compound  symmetry  method  r2SCAN-calculated ε_inf
CaCd2Se3  Cc  r²SCAN  5.22
MgGa2SiN4  I-42m  r²SCAN  4.77